{"compound": "H interstitial near the Si(001) interface with HfSiO4", "system": "6.8 Å into the amorphous HfSiO4 from interface 1, the upper (001) face of Si against HfSiO4, bonded to 1 O at charge +1, bonded to 1 Hf at charge -1", "method": "HSE", "remark": "one site in one model; this method missed its lab check", "trap energy ET − EV for the +1/-1 transition, referenced to the Si valence band [eV]": 0.92, "trap level depth Ec − Et for the +1/-1 transition, relative to Ec of silicon [eV]": 0.20, "(+1/-1) charge transition level above the a-HfSiO4 VBM [eV]": 3.86, "separation between the amorphous HfSiO4 conduction-band edge and the +1/-1 trap level, EC − Et [eV]": 2.04}